Simulation summary

Within DFT (r2SCAN), the (0001) surface plane of rhombohedral InGaO$_3$ (R-3) (Ga-terminated, with 3 O beneath) is found to have a calculated gap at face of 2.43 eV. Within hybrid DFT (HSE06), an interstitial H atom ($\mathrm{H_{i}}$) in monoclinic barium diselenide (BaSe$_2$) (C2/c) is found to have a transition level above valence band (+1/-1) of 0.88 eV and a transition level below conduction band (+1/-1) of 0.76 eV. A complex of an interstitial H atom and Hf-site Sr ($\mathrm{H_{i}}$–$\mathrm{Sr_{Hf}}$) in polar orthorhombic hafnium oxide (Pca2$_1$) was studied in PBE0, where its transition level above valence band (-1/-3) equals 4.53 eV. Within r2SCAN+rVV10 with HSE06 band edges, a missing Ga atom ($\mathrm{V_{Ga}}$) in hexagonal ordered In$_{0.25}$Ga$_{0.75}$Se (P6$_3$mc) (2a position (0, 0, 0.08), optimal growth conditions for forming this defect) is found to have a formation energy with Fermi level at valence band top (charge 0) of 1.67 eV and a formation energy with Fermi level at valence band top (charge -1) of 1.73 eV. The (010) surface plane of orthorhombic Sr$_2$HfS$_4$ (Pbam) (S-terminated, with Hf beneath, from the bulk band edges) was studied in hybrid DFT (HSE06), where its ionization potential equals 6.50 eV. The (001) surface plane of tetragonal MgCo$_2$Si (P4/mmm) (terminated by a half layer of Mg, with Co beneath) was studied in DFT (r2SCAN), where its outer atoms move out from slab middle (Mg) equals -0.05 Å. A Ga-on-S antisite defect ($\mathrm{Ga_{S}}$) in orthorhombic YGaS$_3$ (Ama2) (site multiplicity 4, Wyckoff letter b, coordinates 0.25, 0.07, 0.71) was studied in hybrid DFT (HSE06) (remark: further charges may be stable), where its transition level above valence band (+3/+1) equals 1.38 eV, its transition level below conduction band (+3/+1) equals 1.47 eV, its transition level above valence band (+1/-1) equals 2.17 eV, its transition level below conduction band (+1/-1) equals 0.68 eV, its transition level above valence band (-1/-2) equals 2.72 eV and its transition level below conduction band (-1/-2) equals 0.12 eV. The (010) surface plane of monoclinic BeSiAsP (Cc) (SiAs-terminated, with BeP beneath) was studied in DFT (r2SCAN), where its empty surface states below conduction bottom equals 0.63 eV and its tensile surface stress averaged over directions equals 0.7 N/m. A random alloy of PbSe0.743Po0.257 (Fm-3m) was studied in r2SCAN+rVV10, where its mixing energy equals 23.5 meV/atom, its interaction parameter equals 0.246 eV per shared site, its density equals 8.61 g/cm³ and its volume above Vegard's law equals 0.4 %. Within DFT (r2SCAN), the (101) surface plane of roquesite (copper indium sulfide) (S-terminated, with In beneath, from the bulk band edges) is found to have an electron affinity of 4.95 eV. As measured, CuInS2 (chalcopyrite, I-42d) has an electron affinity of 4.04 eV. Within DFT (r2SCAN), the (011) surface plane of orthorhombic La$_2$HfSe$_5$ (Pnma) (La-terminated, with Se beneath, from the bulk band edges) is found to have an electron affinity of 3.19 eV. Within DFT (r2SCAN), the (101) surface plane of tetragonal Nb$_2$Ir$_2$InSb (I-42d) (Ir-terminated, with NbSb beneath) is found to have a work function of 4.20 eV. Within r2SCAN with HSE06 band edges, a Ca interstitial ($\mathrm{Ca_{i}}$) in triclinic CaSi$_2$O$_5$ (P-1) (remark: further charges may be stable) is found to have a unpaired electrons (charge +2) of 0.00, a unpaired electrons (charge +1) of 1 and a unpaired electrons (charge 0) of 0.00. The (110) surface plane of cubic Ba$_2$TaMoO$_6$ (Fm-3m) (terminated by 2 O, with Ba$_2$TaMoO$_2$ beneath, from the bulk band edges) was studied in hybrid DFT (HSE06), where its electron affinity equals 3.13 eV. Within hybrid DFT (HSE06), a Mg-on-W antisite defect ($\mathrm{Mg_{W}}$) in orthorhombic Mg$_3$WN$_4$ (Pmn2$_1$) is found to have a transition level above valence band (-3/-4) of 3.97 eV and a transition level below conduction band (-3/-4) of 0.86 eV. Within hybrid DFT (HSE06), a complex of a Si-on-Hf antisite defect and O-site N ($\mathrm{Si_{Hf}}$–$\mathrm{N_{O}}$) in tetragonal hafnium silicate (HfSiO$_4$) (I4$_1$/amd) (remark: N_O–Si_Hf(+4) may not be converged) is found to have a binding energy (positive if they attract) (N_O(+4) + Si_Hf(0) → N_O–Si_Hf(+4)) of 3.58 eV. Within DFT (r2SCAN), the (001) surface plane of tetragonal ordered Mg$_{0.4}$Zn$_{0.6}$Se$_{0.2}$S$_{0.8}$ (I-4m2) (terminated by a half layer of Zn, with S, Zn, S and Mg beneath, from the bulk band edges) is found to have an electron affinity of 3.26 eV. Within DFT (r2SCAN), the (001) surface plane of orthorhombic La$_2$RhN$_3$ (Immm) (terminated by a half layer of RhN, with La beneath) is found to have a surface energy of 1.14 J/m2. Within r2SCAN with HSE06 band edges, interstitial H in Co3InSnS2 (R-3m) is found to have a unpaired electrons (charge +1) of 0.00 and a unpaired electrons (charge 0) of 1. The (110) surface of Bi2(CO3)3 (I213) (ending in half a plane of CO over O, from the bulk band edges) was studied in hybrid DFT (HSE06), where its ionization potential equals 7.70 eV. Within r2SCAN with HSE06 band edges, Sr-site La ($\mathrm{La_{Sr}}$) in tetragonal Sr$_2$RhTaO$_6$ (I4/m) (in the growth regime where the defect forms most readily) (remark: further charges may be stable) is found to have a formation energy with Fermi level in mid gap of 0.31 eV. The (001) surface of LaSeCl (Pnma) (ending in Se over La) was studied in r2SCAN+rVV10, where its surface energy equals 0.74 J/m2. Within r2SCAN+rVV10, a neutral missing S atom ($\mathrm{V_{S}}$) in monoclinic KNbS$_4$ (C2/c) (8f site at (0.1, 0.26, 0.65), S-rich conditions) is found to have a formation energy of 0.10 eV. A Mo-on-Sr antisite defect ($\mathrm{Mo_{Sr}}$) in scheelite-type strontium molybdate (in the growth regime where the defect forms most readily) was studied in r2SCAN with HSE06 band edges, where its formation energy with Fermi level at valence band top (charge +3) equals -4.93 eV, its formation energy with Fermi level at valence band top (charge +2) equals -2.94 eV, its formation energy with Fermi level at valence band top (charge +1) equals -0.44 eV, its formation energy with Fermi level at valence band top (charge -1) equals 8.08 eV, its formation energy with Fermi level at valence band top (charge -2) equals 13.03 eV and its formation energy with Fermi level at valence band top (charge -3) equals 18.80 eV.